Relaxed structures from a DFT study of the gas-phase oxidative addition IrCp + NH3 → IrH(NH2)Cp

They can include metastable forms and fragments. Learned potentials proposed many of the starting structures.

A free molecule (5 C, 8 H, 1 Ir and 1 N atoms, singlet), relaxed in ωB97X-D3(BJ):
15
pbc="F F F"
Ir -0.227 0.483 0.579
C 1.567 -0.314 -0.294
H 2.529 -0.337 0.217
C 1.091 0.735 -1.136
H 1.597 1.677 -1.339
C -0.221 0.373 -1.567
H -0.872 0.971 -2.203
C -0.494 -0.979 -1.105
H -1.407 -1.541 -1.297
C 0.599 -1.399 -0.328
H 0.694 -2.349 0.195
H -0.062 1.97 1.15
N -1.37 0.274 2.075
H -1.866 -0.573 2.316
H -1.559 1.01 2.738

The reactants' complex (5 C, 8 H, 1 Ir and 1 N atoms, triplet), relaxed in ωB97X-D3(BJ):
15
pbc="F F F"
Ir -0.113 -0.182 -0.785
C -0.248 -1.089 1.275
H 0.121 -2.076 1.551
C 0.453 0.145 1.432
H 1.465 0.255 1.823
C -0.395 1.21 0.997
H -0.157 2.272 1.021
C -1.631 0.632 0.553
H -2.506 1.181 0.206
C -1.543 -0.793 0.723
H -2.342 -1.51 0.542
N 1.517 -0.027 -2.159
H 1.246 0.479 -2.997
H 2.305 0.455 -1.741
H 1.828 -0.952 -2.442
